{"compound": "Ga3AlP2Sb2", "space_group": "P3m1", "system": "(11-20) surface, 8.2 Å film", "method": "DFT-r2SCAN", "valence band maximum below the vacuum level [eV]": 5.22}
{"compound": "ordered MgS0.5Se0.5", "space_group": "I-42d", "system": "(110) surface, d_slab = 6.1 Å", "method": "GAM", "valence band maximum below the vacuum level [eV]": 5.72}
{"compound": "CdSnZnO3", "space_group": "P21/m", "system": "(010) surface, 8.8 Å film", "method": "TM", "valence band maximum below the vacuum level [eV]": 5.11}
{"compound": "InSeO3F", "space_group": "P-1", "system": "(001) surface, d_slab = 13.0 Å", "method": "DFT-PBEsol", "valence band maximum below the vacuum level [eV]": 7.05}